DFT results

Formula  Symmetry  System  Method  Remark  Result
2H-SnS$_{2}$  -  -3.6% (0001) biaxial strain  PBE+D3(BJ)  -  cell volume per atom 21.5 A^3/atom
rock salt TiN  Fm-3m, #225  P = 3 GPa  PET-OMat-S (machine-learned potential)  without LO-TO splitting  top zone-centre optical mode 498 cm^-1